r2SCAN on r2SCAN+rVV10 geometries predicts that a surface O atom (bonded to 2 Hf, and to Al of the adsorbate; 0.7 Å below the adsorbate-free surface's top heavy atom) beside the adsorbed product of the step O-AlMe(OiPr)* + H2O → O-Al(OH)(OiPr)* + CH4 (earlier: AlMe2(OiPr) monomer binds at O-H and loses Me as CH4) on monoclinic HfO2(-111) hydroxylated to 2.3 bridged and 2.3 terminal OH groups/nm² (coverage = 0.76/nm2) (remark: the product may have lower forms) has an initial-state Bader charge of O (no core hole) of -1.43 e and a final-state Bader charge of O, including the core-hole charge of -0.83 e.

r2SCAN on r2SCAN+rVV10 geometries predicts that a surface O atom (bonded to Si, and to V of the adsorbate; 0.1 Å above the adsorbate-free surface's top heavy atom) beside the adsorbed product of the step O-VOCl2* + NH3 → O-VOCl(NH2)* + HCl (earlier: VOCl3 binds at O-H and loses Cl as HCl) on α-cristobalite SiO2(101) surface with 4.9 single silanol groups per nm² (coverage = 0.61/nm2) (remark: the product may have lower forms) has an initial-state Bader charge of O (no core hole) of -1.30 e and a final-state Bader charge of O, including the core-hole charge of -0.79 e.